First-principles data

PdSn3 (Cmce), +1% (001) biaxial strain
functional: OFR2
density of states within about 0.4 eV of the Fermi level: 0.385 states/eV per atom

Pb2SnHgSe4 (P2/m)
functional: MACE-MPA-0 (machine-learned potential)
shear modulus (Hill average): 10.27 GPa
Young's modulus (Hill average): 28.66 GPa
Poisson's ratio (Hill average): 0.396
longitudinal speed of sound in a polycrystal: 2.757 km/s
transverse speed of sound in a polycrystal: 1.145 km/s
elastic Debye temperature: 127.3 K

WAs (I41md)
functional: HSE06
calculated band gap: 0.00 eV

ZrTi2N3 (I4/mmm)
functional: PBEsol+DMFT
largest lasting moment of a d shell in the paramagnet: 0.092 μB
largest instantaneous moment of a d shell: 1.441 μB
mass enhancement of the quasiparticles: 1.181

ScHfFeGe2 (C2/m)
functional: HSE06
calculated band gap: 0.00 eV

Rb2AgBiBr6 (Fm-3m), uniaxial [111] strain of +2%
functional: PBEsol
volume: 34.8 Å³ per atom

CaGaPb (P63/mmc)
functional: r²SCAN
calculated band gap: 0.00 eV

Co2CuPtIr2Si6 (Pm)
functional: PBEsol
remark: doubtful: the cells may differ in a second way, such as a distortion that only some of them made, so their differences needn't come from the stated change
formation energy: -0.41 eV per atom